tetragonal Ag$_{2}$BeSnS$_{4}$ (space group I-42m) by DFT (r2SCAN) → calculated band gap 0.79 eV
Mg3Ni4O8 (space group P1) by r²SCAN+U → bulk modulus 168 GPa
NbMoSi4 (space group P4/mmm) by DFT (r2SCAN) → magnetic moment 0.00 μB/atom
tetragonal B$_{2}$PN (space group I-42d), temperature: 300, grain: 20 by DFT (r2SCAN) → lattice thermal conductivity in its best direction at 300 K by the Boltzmann equation in r2SCAN 185.12 W/(m K), mean lattice thermal conductivity with one isotope of each element at 300 K by the Boltzmann equation in r2SCAN 192.08 W/(m K), share of the heat-carrying phonons' scattering that is by four-phonon collisions at 300 K by the Boltzmann equation in r2SCAN 1.1 %, free path beyond which half of the heat is carried at 300 K by the Boltzmann equation in r2SCAN 197.3 nm, lattice thermal conductivity along a at 300 K by the Boltzmann equation in r2SCAN 185.12 W/(m K), lattice thermal conductivity along b at 300 K by the Boltzmann equation in r2SCAN 185.12 W/(m K)
tetragonal Na$_{2}$TlW$_{2}$Mo$_{2}$O$_{12}$ (space group P-4m2) by r²SCAN, from the optical spectrum → plasma energy of the free electrons 4.76 eV
triclinic NiV$_{3}$O$_{8}$ (space group P1) by r²SCAN+U → density 4.12 g/cm³, energy above competing phases 51 meV/atom
monoclinic La$_{2}$RhIrO$_{6}$(310) slab (space group C2/m) by DFT (r2SCAN) → surface energy 1.20 J/m2
cubic LiTl$_{2}$MoF$_{6}$ (space group Fm-3m), wavelength: 193 by hybrid DFT (HSE06) → refractive index at 193 nm on HSE06's bands 2.25, birefringence at 193 nm on HSE06's bands 0.000